Calculated properties

We ran r2SCAN-D4/SMD//B3LYP-D4 on the aqueous cleavage of the Si-O bond of Si(OH)-O at a corner of the cube Si8O12, whose other corners bear H (a cluster model of SiO2) by water (helped by H3PO4) (3 further explicit waters, etchant at 1 mol/L, an alternative to the lowest path found, direct path with no adduct) (remark: this method missed its lab check) and found that its Gibbs energy barrier at 25 °C (largest rise from the reactants or any minimum reached first) is 87.7 kJ/mol.

When S at the Ru(0001)/N-terminated WC-type TaN(0001) coincidence interface (substitutional at the Ru site under greatest compression, 1.01 nm² per solute, 16:13 supercell matching, rotation 13.9°, in-plane strain in TaN of 2.2% and 2.2%) is calculated with r2SCAN (remark: not checked against measurements; an idealized interface, with no sites tried inside the TaN), the segregation energy from a substitutional site in bulk Ru (negative if bound) is -1.64 eV.

When the etch step I(g) → I (on its neighbour Si), with the surface's Si-Si (the named bond) parted, and Si-H formed (the first reaction of I• near the Si-Si dimer bond of (*Si)2(*SiH)SiI) on Si(100)-(2×1), with one H on each dimer atom (1.18 nm² cell) is calculated with r2SCAN+rVV10 (remark: the gas has taken charge in one state, which semilocal DFT tends to put too low; without the halogen atom's spin-orbit coupling), the zero-point correction to the adsorption energy before reaction is 0 eV.

We ran ωB97M-V/SMD//B3LYP-D4 on the first transition state in the aqueous oxidation of the Ge-Si bond of GeH2(OH)-SiH3 (a cluster model of SiGe) by H2O2 with NH3 (3 further explicit waters, etchant at 1 mol/L, its parts already together, multistep oxidation; at this point: Si-O forms) and found that its Ge-Si Wiberg bond order (bond to the leaving group) is 0.96, its intrinsic atomic orbital charge on the central Ge is 0.63 e and its intrinsic atomic orbital charge on the leaving Si is 0.48 e.

We ran binary-encounter-Bethe (BEB) theory on Hartree-Fock orbitals with an ωB97M-V threshold on gaseous VCl3(OEt) (name: trichloro(ethoxo)vanadium) (remark: not checked against measurements; its ionization threshold is unsure) and found that its total electron-impact ionization cross section at 10 eV is 0.0597 Å² and its total electron-impact ionization cross section at 12 eV is 0.208 Å².

We ran r2SCAN+rVV10 on an individual Hf atom on the (100) surface of Al and found that its distance to the nearest Al atom (at the easiest hop's saddle) is 2.53 Å, its height above the clean surface's outermost atom (at the easiest hop's saddle) is 1.35 Å and its magnitude of its Hirshfeld spin moment (at the easiest hop's saddle) is 0.00 μB.

We ran transition-state theory with Eckart tunneling on PBE0-D3(BJ)//ωB97X-D3(BJ) on the gas-phase oxidative addition Rh(EtCp)(CO) + CH3OH → RhH(CH3O)(EtCp)(CO) (remark: the same calculation in ωB97M-V missed its lab check on rates; may be far slower at low pressure) and found that its log10 of the rate constant in cm³ molecule⁻¹ s⁻¹ (100 °C, high-pressure limit) is -15.9, its log10 of the rate constant in cm³ molecule⁻¹ s⁻¹ (200 °C, high-pressure limit) is -15.8, its log10 of the rate constant in cm³ molecule⁻¹ s⁻¹ (300 °C, high-pressure limit) is -15.6 and its log10 of the rate constant in cm³ molecule⁻¹ s⁻¹ (400 °C, high-pressure limit) is -15.5.

We ran HSE06 on r2SCAN geometries on a Zn atom (bonded to 3 O and 1 H; to 4 O without the defect; 1.81 Å from the defect) (the higher in coupling of 2 such) at an O vacancy holding one H (charge +1; as H on metal; the missing O was bonded to 1 In and 3 Zn; nearest metals Zn at 1.8 Å, Zn at 1.8 Å, Zn at 2.0 Å, In at 2.4 Å and Ga at 3.6 Å) in In-Ga-Zn oxide (amorphous, 1:1:4 metal atomic ratio) (remark: such values missed their lab check; a learned potential made the glass) and found that its quadrupole coupling C_Q of ⁶⁷Zn is -32.6 MHz.